[r²SCAN+rVV10] a-SiO2, surface OH number density = 4.1 per nm², etch step (*O)3SiF + H(g) → (*O)2SiF• + *OH (H• breaking the Si-O back bond, from the O side), reactant-state bonds at one Si centre: r(Si–F) = 1.58 Å, r(Si–O) = 1.60/1.61/1.63 Å, cell area = 1.45 nm² (remark: one patch of a glass that a learned potential made; one site of one small amorphous model; the reference surface relaxed to a lower form; the surface is metastable, as it has a lower form): O-H separation at the saddle point (bond formed in the reaction) = 1.21 Å, interatomic Si-O distance in the activated complex (bond cleaved by the reaction) = 1.82 Å, lower bound on the imaginary frequency of the first-order saddle point = 1104 cm^-1